formula; system; method; newly formed Ga–O bond distance in the final state [Å]; newly formed H–O bond distance in the final state [Å]
α-cristobalite SiO2(101) surface with 4.9 single silanol groups/nm²; "reaction O-GaEt(OH)* + H2O → O-Ga(OH)2* + C2H6 (co-reactant's ligand exchange; following O-H* + GaEt3 → O-GaEt2* + C2H6 and then O-GaEt2* + H2O → O-GaEt(OH)* + C2H6; the grafted Ga is bonded to one O and one OH of the surface), 1.63 nm² supercell"; r²SCAN+rVV10; 1.80; 0.98